According to PBE, hexagonal Cd1 Cs6 Ni1 O2 (space group No. 187) (-1% equibiaxial strain in (10-10)) (remark: doubtful) has an E_strain of 0.494 meV per atom.

According to PBEsol, orthorhombic ordered In₀.₅Ga₀.₅Sb (space group No. 46) has an enthalpy of formation of -0.1 eV atom⁻¹.